LDA + Kubo-Greenwood on PBEsol geometries run on RuAl (Pm-3m), randomly placed Zr atoms on Al sites, 11.8 per 100 lattice sites, or 24% of the Al sites, atoms at rest, averaged over directions finished: residual resistivity = 47.9 μΩ cm, residual resistivity per defect concentration = 4.1 μΩ cm per % of sites